{"compound": "low quartz (SiO₂)", "system": "vacancy–boron complex (VO–BSi), μ_tot(q = 0) = 1 μB, μ_tot(q = -1) = 0 μB", "method": "HSE06 hybrid DFT", "remark": "the pair isn't bound at some charges; one vibration describes it poorly; such values missed their lab check", "Huang–Rhys factor on the q = 0 potential energy surface, starting from the q = -1 structure": 120, "energy of the effective phonon mode at charge 0, 1D configuration coordinate for the 0/-1 transition [meV]": 22, "Huang–Rhys factor on the q = -1 potential energy surface, starting from the q = 0 structure": 50, "energy of the effective phonon mode at charge -1, 1D configuration coordinate for the 0/-1 transition [meV]": 31, "emission bandwidth at 0 K for electron capture by a center of charge 0 [eV]": 0.52, "emission bandwidth at 0 K for hole capture by a center of charge -1 [eV]": 0.65}
{"compound": "monoclinic HfO₂", "space_group": "P2₁/c", "system": "silicon at the hafnium position (SiHf), μ_tot(q = 0) = 0 μB, μ_tot(q = -1) = 1 μB, q = 0 in a metastable atomic configuration", "method": "HISS", "remark": "one vibration describes it poorly; from an extrapolated curve; such values missed their lab check", "Huang–Rhys factor on the q = -1 potential energy surface, starting from the q = 0 structure": 93}